{"formula": "amorphous HfO2 with 6.7 OH per nm²", "case": "reaction O-H* + Hf(NMe2)4 → O-Hf(NMe2)3* + HNMe2 (Hf(NMe2)4 = tetrakis(dimethylamido)hafnium) at a full inhibitor layer of butyl(dimethylamino)dimethylsilane (bound by SiMe2(nBu)(NMe2) + H* → SiC6H15* + C2H7N; 2.5 per nm²), 1.19 nm² cell, gas at 10 Pa", "xc": "transition-state theory on rev-vdW-DF2//r²SCAN+rVV10", "remark": "not checked against measurements; a surface atom is drawn up, over an unknown barrier; an unconfirmed saddle; one patch of a glass that a learned potential made; with estimated vibrations", "log10 of the rate constant of the reaction from the adsorbed state in s⁻¹ (250 °C)": -17.9}
{"formula": "clean (100)-oriented TiN surface", "case": "Mo(CO)6 adsorbed on a full inhibitor layer of hexanethiol (bound by HexSH → C6H13S* + ½ H2; 5.6 per nm²), less one molecule per cell,, 1.78 nm² cell", "xc": "transition-state theory on rev-vdW-DF2//r²SCAN+rVV10", "remark": "not checked against measurements; with estimated vibrations", "log10 of the rate constant of molecular desorption in s⁻¹ (150 °C)": 12.6}